Simulation summary

We ran r2SCAN on CsRuP2O7 (C2) and found that its nearest neighbours (P–O) is 1.51 Å, its nearest neighbours (Ru–O) is 2.02 Å and its nearest neighbours (Cs–O) is 3.11 Å.
We ran r2SCAN on the La-Ni-Ru compound La<sub>6</sub>NiRu<sub>2</sub> (C2/m, #12) and found that its nearest neighbours (La–Ru) is 2.65 Å and its nearest neighbours (La–Ni) is 2.84 Å.
We ran r2SCAN+rVV10 on Tl<sub>2</sub>Pa<sub>2</sub>Se<sub>5</sub> (thallium protactinium selenide) (Cmce, #64) and found that its nearest neighbours (Pa–Se) is 2.87 Å and its nearest neighbours (Tl–Se) is 3.26 Å.
We ran r2SCAN on Sr2BiNbO6 (Pn-3) and found that its nearest neighbours (Nb–O) is 1.99 Å, its nearest neighbours (Bi–O) is 2.33 Å and its nearest neighbours (Sr–O) is 2.50 Å.
When Ba<sub>3</sub>Sr<sub>3</sub>Ge<sub>4</sub> (barium strontium germanide) (Amm2, #38) is calculated with r2SCAN, the nearest neighbours (Ge–Ge) is 2.51 Å, the nearest neighbours (Sr–Ge) is 3.32 Å and the nearest neighbours (Ba–Ge) is 3.45 Å.
When FrLaZnTe<sub>3</sub> (francium lanthanum zinc telluride) (Cmcm, #63) is calculated with r2SCAN+rVV10, the nearest neighbours (Zn–Te) is 2.64 Å, the nearest neighbours (La–Te) is 3.18 Å and the nearest neighbours (Fr–Te) is 3.89 Å.
We ran r2SCAN on Sr2YbAmO6 (P21/c) and found that its nearest neighbours (Am–O) is 2.13 Å, its nearest neighbours (Yb–O) is 2.21 Å and its nearest neighbours (Sr–O) is 2.51 Å.
When CmHP<sub>4</sub>O<sub>12</sub> (P-1, #2) is calculated with r2SCAN, the nearest neighbours (H–O) is 1.00 Å, the nearest neighbours (P–O) is 1.47 Å and the nearest neighbours (Cm–O) is 2.35 Å.
We ran r2SCAN+rVV10 on Au<sub>3</sub>Cs<sub>6</sub>H<sub>2</sub>Cl (C2/m, #12) and found that its nearest neighbours (Cs–H) is 3.18 Å, its nearest neighbours (Cs–Cl) is 3.39 Å and its nearest neighbours (Cs–Au) is 3.48 Å.
When the Y-Cu-Ag compound Y<sub>8</sub>CuAg<sub>2</sub> (C2/m, #12) is calculated with r2SCAN, the nearest neighbours (Y–Ag) is 2.88 Å and the nearest neighbours (Y–Cu) is 2.94 Å.
We ran r2SCAN+rVV10 on K3La2PuS6 (C2/m) and found that its nearest neighbours (Pu–S) is 2.83 Å, its nearest neighbours (La–S) is 2.90 Å and its nearest neighbours (K–S) is 3.20 Å.
When C<sub>4</sub>H<sub>6</sub>HgN<sub>8</sub>S<sub>2</sub> (P2<sub>1</sub>/c, #14) is calculated with r2SCAN+rVV10, the nearest neighbours (C–H) is 1.09 Å, the nearest neighbours (N–N) is 1.29 Å, the nearest neighbours (C–N) is 1.33 Å, the nearest neighbours (C–S) is 1.73 Å and the nearest neighbours (Hg–S) is 2.41 Å.
When CrKP<sub>2</sub>Se<sub>2</sub>S<sub>5</sub> (C2, #5) is calculated with r2SCAN+rVV10, the nearest neighbours (P–S) is 2.02 Å, the nearest neighbours (P–Se) is 2.18 Å, the nearest neighbours (Cr–S) is 2.41 Å and the nearest neighbours (K–S) is 3.28 Å.
We ran r2SCAN+rVV10 on CaSnI<sub>4</sub> (calcium tin iodide) (P2/m, #10) and found that its nearest neighbours (Ca–I) is 3.13 Å and its nearest neighbours (Sn–I) is 3.18 Å.
When K<sub>3</sub>MoP<sub>2</sub>O<sub>8</sub> (P-3m1, #164) is calculated with r2SCAN+U, the nearest neighbours (P–O) is 1.50 Å, the nearest neighbours (Mo–O) is 2.12 Å and the nearest neighbours (K–O) is 2.55 Å.
We ran r2SCAN on Pd<sub>6</sub>GeSb<sub>2</sub> (P-62m, #189) and found that its nearest neighbours (Pd–Ge) is 2.52 Å and its nearest neighbours (Pd–Sb) is 2.65 Å.
When Cs2NbSBr5 (I4mm) is calculated with r2SCAN+rVV10, the nearest neighbours (Nb–S) is 2.19 Å, the nearest neighbours (Nb–Br) is 2.58 Å and the nearest neighbours (Cs–Br) is 3.72 Å.
When the La-Y-Ni compound La<sub>3</sub>YNi<sub>2</sub> (C2/m, #12) is calculated with r2SCAN, the nearest neighbours (Ni–Ni) is 2.60 Å, the nearest neighbours (La–Ni) is 2.76 Å and the nearest neighbours (Y–Ni) is 2.81 Å.
When Hf<sub>4</sub>ZnSnN<sub>2</sub> (hafnium zinc tin nitride) (P-6m2, #187) is calculated with r2SCAN, the nearest neighbours (Hf–N) is 2.23 Å, the nearest neighbours (Hf–Zn) is 2.88 Å and the nearest neighbours (Hf–Sn) is 3.03 Å.
When PdSbTe (P3m1, #156) is calculated with r2SCAN, the nearest neighbours (Pd–Sb) is 2.69 Å and the nearest neighbours (Pd–Te) is 2.72 Å.
We ran r2SCAN on Ti<sub>5</sub>Sn<sub>2</sub>Sb (titanium tin antimonide) (Pbam, #55) and found that its nearest neighbours (Ti–Sb) is 2.72 Å, its nearest neighbours (Ti–Ti) is 2.72 Å and its nearest neighbours (Ti–Sn) is 2.78 Å.
When AcCaPS (R3m, #160) is calculated with r2SCAN+rVV10, the nearest neighbours (Ca–P) is 2.96 Å, the nearest neighbours (Ca–S) is 2.99 Å and the nearest neighbours (Ac–P) is 3.00 Å.
When Ca<sub>2</sub>AgZnF<sub>8</sub> (calcium silver zinc fluoride) (P-1, #2) is calculated with r2SCAN, the nearest neighbours (Zn–F) is 1.98 Å, the nearest neighbours (Ag–F) is 2.09 Å and the nearest neighbours (Ca–F) is 2.31 Å.
We ran r2SCAN on the Y-Zr-Pt compound Y<sub>3</sub>ZrPt<sub>12</sub> (P4/mmm, #123) and found that its nearest neighbours (Pt–Pt) is 2.82 Å, its nearest neighbours (Zr–Pt) is 2.82 Å and its nearest neighbours (Y–Pt) is 2.88 Å.